Calculations on MnZr2Se4 (C2/m, no. 12) with r²SCAN yield a highest magnetic moment on any atom of 4.16 Bohr magnetons, a spontaneous magnetization of 0.00 T, an abs(P(E_F)) of 0.00 % and a FM stabilisation energy against the most favourable competing order of -11 meV per magnetic atom.

Calculations on NbCr2C2 (Cmcm, no. 63) with r²SCAN yield a highest magnetic moment on any atom of 2.22 Bohr magnetons, a spontaneous magnetization of 0.00 T, an abs(P(E_F)) of 0.00 % and a FM stabilisation energy against the most favourable competing order of -161 meV per magnetic atom.

With r²SCAN, we obtain for Hf6V2Ge (P1) (remark: the magnetic order is undecided) a highest magnetic moment on any atom of 1.46 Bohr magnetons, a spontaneous magnetization of 0.02 T and an abs(P(E_F)) of 9 %.

Calculations on Cu2Ru2O5 (P-1, no. 2) with r²SCAN yield a highest magnetic moment on any atom of 0.83 Bohr magnetons, a spontaneous magnetization of 0.00 T and an abs(P(E_F)) of 6 %.